{"compound": "ordered CaSe0.75Te0.25", "space_group": "#8", "method": "PBEsol", "formation energy [eV per atom]": -1.62}
{"compound": "Hf3S5Te", "system": "freestanding sheet, +1.5% biaxial strain in its plane", "method": "PBE", "lowest optical phonon frequency at Γ (imaginary shown as negative) [cm-1]": 51.71}